Simulation summary

Task: estimate the r2SCAN+rVV10 result for lutetium-doped wurtzite AlN (33.3% of cation sites) ((0001) film, εxx = εyy = -3%, single SQS cell (Al32Lu16N48)) (remark: not checked against measurements).
Answer: ε⊥(0) relative to c at fixed strain 9.13 and κ33 (static, fixed strain) 10.79

Q: What does r2SCAN+rVV10 give for magnesium-doped wurtzite ZnO (41.7% of cation sites) (σ = 0, single SQS configuration, Zn28Mg20O48) (remark: not checked against measurements)?
A: The ε⊥(0) relative to c at fixed strain is 6.98 and the κ33 (static, fixed strain) is 7.97.